{"compound": "Si(100)-(2×1), with one H on each dimer atom, after replacing 6.8 H per nm² by Br", "system": "removal of one surface atom as SiBr(g), 1.18 nm² cell", "method": "HSE06//r²SCAN+rVV10", "remark": "not checked against measurements; an upper bound", "ΔE_removal at the most favorable site found, with any ligands drawn from the surface [eV]": 5.89}